Within RPBE on rescaled r²SCAN geometries, diffusion of interstitial nitrogen in TiSi$_{2}$ (Cmcm) (remark: not checked against measurements; an unconverged hop may be higher) is found to have a classical (010) in-plane migration barrier (no ZPE) of 1.02 eV and a ZPE-corrected (010) in-plane migration barrier (ZPE from r2SCAN) of 0.99 eV.